Calculated properties

Q: What does r²SCAN+rVV10 give for Y4SbAs2Se [P2/m]?
A: The interband contribution to ε2 at 3 eV is 9.3 and the interband contribution to ε2 at 5 eV is 9.0.

Q: What does r2SCAN give for CaNiSi₂ [P6₃/mmc, #194]?
A: The interband contribution to ε2 at 0.5 eV is 15, the interband contribution to ε2 at 0.75 eV is 6.1, the interband contribution to ε2 at 1 eV is 6.7, the interband contribution to ε2 at 1.25 eV is 9.9, the interband contribution to ε2 at 1.5 eV is 13 and the interband contribution to ε2 at 2 eV is 15.